{"formula": "SiF2/α-quartz SiO2(0001), geminal silanol density 9.7 nm⁻²", "case": "coverage 0.70 per nm², intact", "xc": "rev-vdW-DF2//r2SCAN+rVV10", "remark": "the same calculation in r2SCAN+rVV10 missed its lab check", "binding energy to the surface (negative if bound) [eV]": -0.54}